Calculated properties

r2SCAN run on cubic beryllium gallium boride BeGaB (F4̄3m) finished: density of states within about 0.2 eV of the Fermi level = 0.034 states/eV per atom
HISS run on hexagonal AgGeSb (P6₃mc), keeping the NaGeSb lattice finished: calculated band gap = 0.00 eV
LDA run on orthorhombic In₄PAsSb₂ (Pmm2), +1% (001) biaxial strain finished: calculated band gap = 0.00 eV
PBEsol run on rhombohedral beryllium cadmium mercury selenide Be₂Cd₂HgSe₅ (R3m) finished: bulk modulus = 57 GPa